Q: What does r²SCAN+rVV10 give for cubic Cu₃Sb₄Y₃ in I-43d, No. 220 (remark: another defect is cheaper)?
A: The ΔE for the lowest-energy site swap of two unlike atoms is 5.16 eV.

Task: estimate the r2SCAN meta-GGA result for orthorhombic Co₅RuSc₆ in Immm, No. 71.
Answer: ΔE for the lowest-energy site swap of two unlike atoms 0.02 eV

Task: estimate the r2SCAN meta-GGA result for tetragonal Ge₄Mn₄YZr in P4/mmm, No. 123.
Answer: ΔE for the lowest-energy site swap of two unlike atoms -0.04 eV

Q: What does DFT (PBEsol) give for TiAg3 in P4/nmm (elements: metals)?
A: The ΔE for the lowest-energy site swap of two unlike atoms is 1.46 eV.

Task: estimate the r2SCAN meta-GGA result for monoclinic KMg₃NaO₄ in Cm, No. 8.
Answer: ΔE for the lowest-energy site swap of two unlike atoms -0.11 eV

Task: estimate the r²SCAN+rVV10 result for Ga4TeSe3 in P63mc.
Answer: ΔE for the lowest-energy site swap of two unlike atoms 2.46 eV

Task: estimate the r2SCAN meta-GGA result for orthorhombic Dy₂Ir₂Zn in Immm, No. 71.
Answer: ΔE for the lowest-energy site swap of two unlike atoms 1.33 eV

Q: What does r2SCAN meta-GGA give for rhombohedral Co₈Ga₃GeMn₄ in R-3m, No. 166?
A: The ΔE for the lowest-energy site swap of two unlike atoms is -0.08 eV.